DFT results

## SbTaO4 [Pnc2]
PBEsol results
E$_{form}$: -2.19 eV per atom

## ordered SnS$_{1.25}$Se$_{0.75}$ [Pm]
rVV10 results
shear modulus (VRH average): 18.95 GPa
E$_{Hill}$: 48.16 GPa
Poisson's ratio (Voigt–Reuss–Hill average): 0.271

## Rb$_{2}$HSeI [P2$_{1}$/m]
HISS results
theoretical direct band gap: 4.416 eV

## TiZn$_{2}$Ga [P4/mmm], fixed VZn$_{2}$Ga cell
HSE12s+SOC results
theoretical electronic band gap: 0.00 eV